## wurtzite GaN in No. 186, Vac_Ga–Sn_Ga complex, charge +1, spin 3/2, about Cs symmetry, nucleus: N with 3 Ga at 1.93 to 1.95 Å, 3.63 Å from the atom with the most spin
HSE06 results
remark: the ground state is unsure
spin-up minus spin-down p occupation in the atom's PAW sphere: 0.542 electrons

## beta-Si3N4, Ti_Si–C_Si complex, charge -3, spin 1/2, about C1 symmetry, nucleus: N with 1 C at 1.43 Å, 1 Si at 1.70 Å and 1 Ti at 1.91 Å, 1.91 Å from the atom with the most spin
HSE06 results
spin-up minus spin-down p occupation in the atom's PAW sphere: -0.018 electrons